At the DFT-PBEsol level, Mn2S3 (R-3c) (at 3 GPa) shows a lattice parameter a of 5.640 angstrom, a c-axis length of 15.31 angstrom, a mass density of 4.866 g/cm³, a mean NN distance of 2.246 angstrom, a shortest S–neighbor distance in the first coordination shell of 2.246 angstrom and a d<sub>max</sub> from S to its first coordination shell of 2.287 angstrom.

At the GW (G₀W₀@PBE) level, antifluorite dimagnesium germanide shows a theoretical smallest valence-to-conduction band gap at the same k-point of 1.798 eV. In the lab, it shows a smallest direct gap of 1.6 eV (fluorite, Γ15 to Γ1 transition, from optical spectra).

At the DFT (LDA) level, Y3O4Br (P4/mmm) shows a theoretical E<sub>g</sub> of 1.48 eV.

At the sX-LDA level, orthorhombic TiMo<sub>2</sub>TaSi<sub>4</sub> (Pmm2) (remark: doubtful) shows an electronic DOS in a window of about ±0.2 eV centered on the Fermi energy of 0.311 states/eV per atom.

At the DFT-HSE06 level, monoclinic NiRh<sub>7</sub>Pd<sub>2</sub> (C2) ((001) in-plane biaxial strain of +1.6%, no out-of-plane cell relaxation) shows a theoretical E<sub>g</sub> of 0.00 eV.

At the rev-vdW-DF2 level, monoclinic tungsten(V) fluoride (C2/m) shows an electronic DOS in a window of about ±0.4 eV centered on the Fermi energy of 0.870 states/eV per atom.

At the DFT-PBEsol level, Ir3Fe (Cmcm) (+1% biaxial strain in the (001) plane) shows a magnetization M of 0.00 μB per atom.

According to GFN1-xTB (tight binding), monoclinic Al<sub>4</sub>GaP<sub>3</sub>As<sub>2</sub> (Cm) has a lowest zone-centre optic mode frequency (negative when imaginary) of 61.14 cm^-1.

At the r2SCAN+rVV10 level, monoclinic GaIn<sub>3</sub>N<sub>2</sub>Sb<sub>2</sub> (Pm) shows a reflectivity at 589 nm of 57.81 %, a n(589 nm) of 2.531, a k (589 nm) of 3.395, a n(193 nm) of 1.251 and a k (193 nm) of 1.945.

At the PET-MAD-S 1.6 (machine-learned potential) level, Sn3ZnN2 (P63/mmc) shows a formation energy per atom of 0.45 eV/atom.

At the DFT-HSE06 level, rhombohedral InGa<sub>6</sub>P<sub>7</sub> (R3) shows a formation energy per atom of -0.48 eV/atom.

According to DFT-r2SCAN, monoclinic Hg<sub>5</sub>S<sub>2</sub>Se<sub>2</sub>Te (C2/m) (at the lattice parameters of Pb<sub>5</sub>S<sub>2</sub>Se<sub>2</sub>Te) (remark: doubtful: a control may not isolate what it is meant to, or may not be quite as described) has an electronic DOS in a window of about ±0.2 eV centered on the Fermi energy of 0.162 states/eV per atom.

At the N12-SX level, tetragonal dichromium boride (I4/mcm) shows a theoretical E<sub>g</sub> of 0.00 eV. In the lab, it shows a band gap of 0 eV (tetragonal, metallic, no gap).

According to PBE0, trigonal LiRhSe<sub>2</sub> (P-3m1) (at a pressure of 16 GPa) has a theoretical E<sub>g</sub> of 1.36 eV.

According to rev-vdW-DF2, SrBi2O4 (C2/m) (-1% biaxial strain in the (100) plane) (remark: doubtful) has a hole effective mass (harmonic mean over directions) of 2.044 m_0.

According to HSEsol, Pd3Ni3Ag2AuSn6 (R3) (-2% biaxial strain in the (10-10) plane) has a theoretical E<sub>g</sub> of 0.00 eV.

According to MACE-MPA-0 (machine-learned potential), rhombohedral SnSi<sub>8</sub>C (R3m) has a bulk modulus of 81 GPa.

According to DFT-r2SCAN, tetragonal MgCu<sub>2</sub>HfTe<sub>4</sub> (I-42m) has a formation energy per atom of -0.53 eV/atom.

At the CHGNet 0.3.0+D3(BJ) (machine-learned potential) level, laitakarite (Bi<sub>4</sub>Se<sub>3</sub>) (-2% (10-10) biaxial strain) shows a total energy per atom referenced to zero strain of -1.275 meV/atom and a mean in-plane stress σ<sub>∥</sub> (positive = tensile) of 0.180 GPa.

According to DFT-r2SCAN, monoclinic Zr<sub>2</sub>NiGeSi (C2/m) (-1.2% (001) biaxial strain) has a theoretical E<sub>g</sub> of 0.00 eV.

At the DFT (LDA) level, cubic Li<sub>2</sub>PdAl (F-43m) shows a bulk modulus of 78 GPa.

According to DFT-PBEsol, Fe5Cu3 (R-3m) has a formation energy per atom of 0.17 eV/atom.

According to DFT-PBEsol, monoclinic In<sub>5</sub>GaN<sub>3</sub>As<sub>3</sub> (Cm) has a formation energy per atom of 0.02 eV/atom.

At the DFT-HSE06 level, tetragonal Be<sub>2</sub>SnGeAs<sub>4</sub> (I-4) (remark: doubtful: it includes the strain energy of another functional's geometry) shows a formation energy per atom of -0.26 eV/atom.